Computed values

hafnon (hafnium silicate), As(i) defect
functional: r²SCAN with HSE06 band edges
remark: a lower state may be missing; an unsure finite-size correction; the host's gap may be too narrow
(+3/+5) defect level above the top of the valence band: 1.76 eV
(+3/+5) defect level below the bottom of the conduction band: 5.49 eV
(+1/+3) defect level above the top of the valence band: 3.55 eV
(+1/+3) defect level below the bottom of the conduction band: 3.69 eV

amorphous In-Ga-Zn-O (In:Ga:Zn = 1:3:6), O atom (bonded to 1 In, 1 Ga and 1 Zn; 3.62 Å from the defect) at interstitial H (charge +1; as a hydroxyl; nearest metals Ga at 2.2 Å, Zn at 2.3 Å, Zn at 2.3 Å, Zn at 2.7 Å and Zn at 2.8 Å)
functional: LAK on r²SCAN geometries
remark: such values missed their lab check; a learned potential made the glass; includes a lasting rearrangement of the glass; the sign means little, as η is near 1
¹⁷O quadrupolar coupling constant C_Q: 3.98 MHz